Calculated properties

Compound & Case & Theory & Remark & Nuclear quadrupole coupling constant C_Q of ⁶⁷Zn [MHz] & η$_{Q}$ \\
\hline
InGaZnO$_{4}$ (amorphous) & Zn atom (neighbours O at 1.97, 1.99, 2.02, 2.23 and 2.33 Å; nearest metal Zn at 2.78 Å; 3.89 Å from the defect) at interstitial H (charge +1; as a hydroxyl; nearest metals Ga at 2.3 Å, Ga at 2.4 Å, Zn at 2.6 Å, Zn at 2.6 Å and Ga at 2.9 Å) & r2SCAN & such values missed their lab check; a learned potential made the glass & 17.7 & 0.05 \\